Calculated properties

According to rev-vdW-DF2, BaRh2Zn (space group R3m) has a density of states within about 0.2 eV of the Fermi level of 1.037 states/eV per atom and a mean Fermi velocity of 1.946 10⁵ m/s.
According to HSE06, a (110)-oriented RuRhZnSn surface (space group F-43m, #216) (8.7 Å film) (remark: doubtful) has a density of states within about 0.2 eV of the Fermi level of 0.358 states/eV per atom.
At the PBEsol level, the (100) surface of HfZrSn (space group Pnma) (11.7 Å film) shows a density of states within about 0.2 eV of the Fermi level of 1.098 states/eV per atom.
According to PBEsol, YTaN$_2$ (space group R-3m, #166) has a density of states within about 0.2 eV of the Fermi level of 0.332 states/eV per atom, a mean Fermi velocity of 6.494 10⁵ m/s, a shear modulus (Hill average) of 151.0 GPa, a Young's modulus (Hill average) of 378.9 GPa, an elastic constant C11 of 440.4 GPa and an elastic constant C12 of 142.1 GPa.